Within HSE06 ΔSCF on r²SCAN+rVV10 geometries, a surface O atom (bonded to H and Si, and to W of the adsorbate; donating an H bond to O; 0.1 Å below the adsorbate-free surface's top heavy atom) beside the adsorbed product of the step O-WCl4* + H2O → O-WCl3(OH)* + HCl (earlier: WCl5 binds at O-H and loses Cl as HCl) on α-cristobalite SiO<sub>2</sub> (101) with silanol number α<sub>OH</sub> = 4.9 nm⁻² (single silanols) (areal coverage of 0.61 per square nanometer) (remark: its lab check passed, but had no case like this; the product may have lower forms) is found to have an E<sub>B</sub>(O 1s) (adsorbate-free surface E<sub>vac</sub> = 0, calibrated to one experimental line) of 539.28 eV and a ΔBE(O 1s) vs. the substrate peak of 1.33 eV.